Compound; Space group; Case; Theory; Remark; Defect formation energy [eV]
SnSi5Ge6; Cm; neutral Ge vacancy (site 4 of 6), 36-atom cell, from the pure elements; PBEsol; -; 2.34
Al2NP; No. 8; Al(P)⁰, (10-10) biaxial strain ε = -2.25% (indexed on the ordered crystal's axes), 32 atoms per cell, elemental reference states; LDA; doubtful: it includes the strain energy of another functional's geometry; 1.98
Fe2Pt3PdNi2; No. 65; Fe(Pd)⁰, 32 atoms per supercell, pure elements as reference; PBE; -; -0.05
SnSiC2; P3m1; neutral Sn-on-Si antisite (site 1 of 2), 32-atom cell, from the pure elements; r2SCAN; doubtful: it includes the strain energy of another functional's geometry; 1.74